MgCd<sub>2</sub>As<sub>2</sub> (P-3m1)
functional: sX-LDA
calculated minimum direct band gap: 0.291 eV

Cs<sub>2</sub>Na<sub>2</sub>HgAs<sub>2</sub> (R-3m)
functional: DD-r2SCANH
calculated minimum direct band gap: 1.855 eV

strontium pyrotantalate (Sr<sub>2</sub>Ta<sub>2</sub>O<sub>7</sub>) (C2/m), on the lattice of Ca2Ta2O7
functional: GGA-PBEsol
calculated minimum direct band gap: 4.519 eV
experimental value: unstrained Sr2Ta2O7 (Cmcm): band gap = 4.6 eV (powder)

LaSeO<sub>3</sub>Cl (P2<sub>1</sub>/m)
functional: HISS
calculated minimum direct band gap: 7.185 eV
G<sub>Hill</sub>: 13.97 GPa
polycrystalline Young's modulus (Hill): 37.80 GPa
Poisson's ratio (Voigt–Reuss–Hill average): 0.352
longitudinal acoustic velocity (polycrystalline average): 4.145 km/s
transverse sound velocity v<sub>t</sub> of the polycrystalline aggregate: 1.978 km/s

AlBNP (Pmc2<sub>1</sub>)
functional: HSE06 hybrid DFT
calculated minimum direct band gap: 1.924 eV

HfTi<sub>2</sub>S<sub>6</sub> (P-31m), -1.5% biaxial strain in the (0001) plane, other dimensions held
functional: HSE06+D3(BJ)
calculated minimum direct band gap: 1.484 eV
total energy per atom referenced to zero strain: 5.469 meV per atom
average of the two in-plane principal stresses (tension taken as positive): -3.170 GPa

BaAlGaPo4 (I222)
functional: HSE06 hybrid DFT
calculated minimum direct band gap: 1.476 eV

CsNaBr<sub>2</sub> (R-3m), at 3 GPa
functional: HSE06 hybrid DFT
calculated minimum direct band gap: 5.391 eV